Simulation summary

1. SiO2 on the polar faces of 4H-SiC (model 4), C atom (bonded to 1 C at 1.64 Å and 3 Si at 1.90 to 1.93 Å; 2.6 Å from the defect's centre; 1.3 Å into the 4H-SiC from the interface at the Si face (0001) of 4H-SiC) at a regular C-C bond with added H (charge +1; 0.2 Å into the 4H-SiC from the interface at the Si face (0001) of 4H-SiC) in a stack: r²SCAN ΔSCF on HSE06 geometries (remark: atoms' shifts narrowly missed their lab check; one small model of the interface; the passivant doesn't stay bonded at the defect) ΔBE(C 1s) vs. the interior average of defect-free 4H-SiC 1.04 eV
2. bare ruthenium(0001), bis(acetylacetonato)dicarbonylruthenium adsorbed on a full inhibitor layer of (dimethylamino)trimethylsilane (bound by SiMe3(NMe2) → SiC5H14N* + ½ H2; 1.9 per nm²), in-plane cell area 1.57 nm²: rev-vdW-DF2//r²SCAN+rVV10 (remark: not checked against measurements; the inhibitors move aside, over an unknown barrier) molecular adsorption energy, E(surface + molecule) − E(surface) − E(molecule) -0.83 eV
3. gas-phase reaction BCl2(NEtMe) → BCl2 + NEtMe: a collision-limit estimate on ωB97M-V//PBE0-D3(BJ) (remark: not checked against measurements) maximum possible log10 k∞ at 200 °C, k∞ in s⁻¹ -38.2, maximum possible log10 k∞ at 300 °C, k∞ in s⁻¹ -28.1, maximum possible log10 k∞ at 400 °C, k∞ in s⁻¹ -21.0
4. YBi2Cu2O4Se2 [I4/mmm], r2SCAN structure: r²SCAN + Boltzmann transport with a constant mean free path (remark: this method missed its lab check; so anisotropic that a polycrystal's value can lie far from the mean; numerically unsure, as it hardly conducts in one direction) ordinary R$_H$ at 295 K (H ∥ a, low-field limit, negative if electron-like) -10.2 ×10⁻¹⁰ m³/C, R$_H$ (ordinary, B → 0, B ∥ c, T = 295 K, negative if electron-like) 10.1 ×10⁻¹⁰ m³/C, ordinary Hall coefficient R$_0$ in the weak-field limit at 295 K, averaged over directions (negative for electron-like carriers) -3.42 ×10⁻¹⁰ m³/C
5. non-crystalline InGaZnO$_4$ formed by cooling at 270 kelvin per picosecond, Zn atom (bonded to 4 O; 3.09 Å from the defect) at interstitial H (charge -1; as H on metal; nearest metals Ga at 1.7 Å, In at 2.3 Å, Ga at 2.5 Å, Ga at 2.6 Å and Zn at 3.1 Å): DFT (r2SCAN) (remark: not checked against measurements; a learned potential made the glass; usually not the lowest form at this charge; without the cell's charged background, about 0.2 eV higher per unit of positive charge; with the core hole its sign may differ) initial-state Zn 1s core-level shift (CLS) from the mean Zn binding energy in the defect-free film 0.34 eV, Zn 1s binding energy shift without final-state effects, relative to the same atom in the absence of the defect 0.01 eV
6. the aqueous cleavage of the Ga-O bond of GaF2(H2O)-OGa(OH)2(H2O) (a cluster model of Ga2O3) by HF2⁻, 3 further explicit waters, etchant at 1 mol/L, a path on which the metal first binds the new group: ωB97M-V/C-PCM//B3LYP-D4 (remark: this method missed its lab check; the change with temperature is unreliable; the metal has fewer neighbors than in many solids, so may react far more easily than its film; the metal may hold too few waters; ωB97M-V's barriers on metals are below measured ones; forms with a further bridge, which can be much lower, were left out) log10(k$_{Eyring}$/s⁻¹) per bond at 80 °C with 1 mol/L etchant 8.0
7. the gas-phase oxidative addition Ir(EtCp) + CH3CH2I → Ir(C2H5)(EtCp)I: collision theory for hard spheres 5 Å across (remark: not checked against measurements; no saddle was found, and the real rate may be far lower; needs a change of spin, so may be far slower; may be far slower at low pressure; backside and radical paths weren't searched) decadic logarithm of an upper limit on the high-pressure rate constant k$_∞$ (cm³ molecule⁻¹ s⁻¹) on the singlet potential energy surface at 100 °C -9.7, decadic logarithm of an upper limit on the high-pressure rate constant k$_∞$ (cm³ molecule⁻¹ s⁻¹) on the singlet potential energy surface at 200 °C -9.6, decadic logarithm of an upper limit on the high-pressure rate constant k$_∞$ (cm³ molecule⁻¹ s⁻¹) on the singlet potential energy surface at 300 °C -9.6, decadic logarithm of an upper limit on the high-pressure rate constant k$_∞$ (cm³ molecule⁻¹ s⁻¹) on the singlet potential energy surface at 400 °C -9.5
8. Si$_{27}$C$_{18}$O$_{45}$H$_{54}$ supercell representing low-k OSG (SiCOH) with 2 terminal methyls per 3 Si, reaction Si-O + NH3 → Si-NH2 + H-O of one molecule with one Si-O bond, attack on Si bonded to 3 O and 1 C, cleaving one typical 1.63 Å bond to O that bridges 2 Si at 148°: rev-vdW-DF2 on r²SCAN+rVV10 geometries (remark: not checked against measurements; the glass is a bond-switching model) relative energy ΔE of the reactant complex (free gas + empty glass = 0) -0.09 eV
9. bond-switching model of amorphous SiO$_2$ at normal density, reaction Si-O + H2O → Si-OH + H-O of one molecule with one Si-O bond, lowest identified by screening such bonds: rev-vdW-DF2 on r²SCAN+rVV10 geometries (remark: barely checked against measurements; the glass is a bond-switching model; probably about 0.2 eV too low, to judge by coupled cluster on molecules; the attacked bond doesn't fully break) energy of the activated complex relative to the free gas and the bare glass 0.33 eV
10. self-trapped holes (a peroxide at charge +2) in amorphous In-Ga oxide (In:Ga = 1:5), on atoms within a few Å of an O site at the top of the valence band, originally bonded to Ga at 1.77 Å, Ga at 1.81 Å, Fermi level at the conduction band minimum, against the perfect film: hybrid DFT (HSE06) (remark: a learned potential made the glass; not checked against measurements, and a related check on crystals missed; a single hole may be bound too weakly; one site in one model) defect formation energy E^f[X^q] for q = +1 2.19 eV
11. isolated neutral Na–Ar diatomic system, lowest-energy electronic solution found: scalar-relativistic r²SCAN highest occupied one-electron energy level at an internuclear separation of 2.6 Å -2.79 eV, highest occupied one-electron energy level at an internuclear separation of 2.8 Å -2.84 eV, highest occupied one-electron energy level at an internuclear separation of 3 Å -2.90 eV, highest occupied one-electron energy level at an internuclear separation of 3.25 Å -2.96 eV
12. a shorted capacitor of polar (Pca21) HfO2 (001) between O-ended IrO2(100) electrodes, 8 cation planes thick, rutile IrO2 strained to fit the film, abrupt single-domain model, polarization counted from cubic fluorite: TASK on r²SCAN+rVV10 geometries (remark: the same calculation in r2SCAN+rVV10 missed its lab check; the electrode is strained by up to 5.1%; includes any change in the interface's bonding) change in electron Schottky barrier height on polarization reversal (P away from minus toward the electrode) 2.09 eV
13. IrF$_4$/Ir(111): RPBE//rev-vdW-DF2 (remark: the same calculation in rev-vdW-DF2 missed its lab check on binding energies) harmonic-oscillator adsorption free energy at 10 Pa, 200 °C 0.01 eV, harmonic-oscillator adsorption free energy at 10 Pa, 300 °C 0.28 eV, harmonic-oscillator adsorption free energy at 10 Pa, 400 °C 0.54 eV
14. SiH$_2$Br/Mo(110): rev-vdW-DF2 (remark: this method missed its lab check; some starts fell apart, so it may be short-lived) E$_{form}$ (ref. SiH$_4$(g), HBr(g), H$_2$(g)) -2.99 eV
15. diamond (carbon), substitutional Nb, defect charge -1, spin moment 2 μ$_B$, phonon-electron scattering not included: r²SCAN + T-matrix and Boltzmann transport (remark: this method missed its lab check on dopants that give free carriers; leaves out scattering by the defect's spin or reorientation) threshold defect concentration (10% decrease in lattice thermal conductivity κ$_{lat}$, 300 K) 1.3e+18 cm^-3, threshold defect concentration (50% decrease in lattice thermal conductivity κ$_{lat}$, 300 K) 1.8e+19 cm^-3
16. polar orthorhombic (Pca21) ZrO2 with Mo on 6.25% of the cation sites and compensating vacancies on 3.12% of the cation sites, stress-free, one quasi-random Zr29Mo2O64 cell: DFT (PBEsol) (remark: not checked against measurements) a lattice parameter 5.264 angstrom, lattice constant b 5.028 angstrom, c-axis length 5.058 angstrom
17. gaseous IrCp(PMe3), name: (cyclopentadienyl)(trimethylphosphine)iridium: ωB97X-D3(BJ) charge on the Ir atom from Hirshfeld population analysis (HPA) -0.11 e, Cp ligand charge (Hirshfeld) -0.09 e, Hirshfeld charge on the trimethylphosphine ligand 0.19 e, Hirshfeld spin population on the Ir atom 1.50, Hirshfeld spin population on the Cp ligand 0.35, spin population on PMe₃ (Hirshfeld) 0.15
18. gaseous In(Me-amd)⁺, doublet, cation of: (N,N'-dimethylacetamidinato)indium: ωB97X-D3(BJ) In(center)–N(ligand) distance 2.585 angstrom, bond angle ∠(N–In–N) 50 degrees
19. non-crystalline Si$_3$N$_4$ with 4.3 surface NH$_2$ and 4.3 surface NH per square nanometer, TaCl5 adsorbed, in-plane cell area 1.16 nm²: r²SCAN+rVV10 (remark: includes a surface proton's move; one patch of a glass that a learned potential made; the slab has a lower form) shortest distance from the molecule's Ta to the surface's N 2.02 angstrom, shortest distance from the molecule's Cl to the surface's H 2.18 angstrom, max. Δd/d$_0$ of the molecule's Ta-Cl bonds on adsorption 8 %, net Bader charge of the adsorbed molecule -0.36 e
20. the Σ83 (735)[11-2] symmetric tilt grain boundary in rock-salt TiN: DFT (r2SCAN) (remark: not checked against measurements) γ$_{GB}$ 2.541 J/m2, V$_{exc}$/A 0.50 angstrom
21. silicon (Si), Ta in an interstitial position, charge 0, spin 1/2, about C3v symmetry, nucleus: Ta with 10 Si at 2.45 to 2.81 Å, part of the defect and with the most spin: hybrid DFT (HSE06) (remark: transition-metal guests' couplings missed their lab check; sensitive to the k-mesh; much of the isotropic part may be the PAW potential's error; the PAW potential made test molecules' isotropic parts too large; rough, as it's sensitive to the k-mesh; the orbital term is left out, and may be large; the isotropic part lacks core polarization; in a test radical the isotropic part was over 25% off the all-electron value) A(¹⁸¹Ta) principal component (smallest in magnitude) -37.8 MHz, intermediate-magnitude principal value of the ¹⁸¹Ta hyperfine coupling tensor -91.1 MHz, principal ¹⁸¹Ta hyperfine coupling constant (largest in magnitude) -91.1 MHz
22. otherwise clean AlN(11-20), reaction NH3(g) + H* → NH2* + H2(g) (exchange with a surface group; the molecule's H atom bonds to the surface group's H atom, and the rest of the molecule stays on the surface) at a surface Al atom, 1.07 nm² cell: rev-vdW-DF2//r²SCAN+rVV10 (remark: not checked against measurements) precursor-state adsorption energy before reaction (negative = bound) -2.01 eV, energy of the separated products relative to the separated reactants -0.78 eV, reaction energy to the adsorbed product state, referenced to the separated reactants, before desorption -0.96 eV, desorption energy of the gaseous product 0.18 eV
23. amorphous In-Ga-Zn oxide (In:Ga:Zn = 2:1:2), Zn atom (bonded to 4 O; 3.51 Å from the defect) at an O vacancy (charge 0; the missing O was bonded to 3 In; nearest metals In at 1.8 Å, In at 1.9 Å, In at 2.5 Å, In at 3.2 Å and Zn at 3.5 Å): HSE06 on r²SCAN geometries (remark: such values missed their lab check; a learned potential made the glass) ⁶⁷Zn C_Q 17.1 MHz
24. O adlayer on the mixed Co/Si-terminated CoSi$_2$(110) surface, slab cell with a surface area of 1.21 nm²: rev-vdW-DF2 (remark: not checked against measurements; the surface itself rearranges; at best metastable in rev-vdW-DF2; lies above a mixture of thinner and denser layers in rev-vdW-DF2; the program warned about an electronic state; may be far too high, as forms that rebuild the surface were set aside) average formation energy per adsorbed species at 18.1 per square nanometre, relative to O$_2$ in the gas phase -3.24 eV